Q: What does WC give for Cu$_2$AgInTiSe$_4$ (P-42m) (remark: doubtful: it includes the strain energy of another functional's geometry)?
A: The energy of mixing ΔE$_{mix}$ (reference states: Ag$_3$InTiSe$_4$ and Cu$_3$InTiSe$_4$, both in space group P-43m) is -21.63 meV atom⁻¹.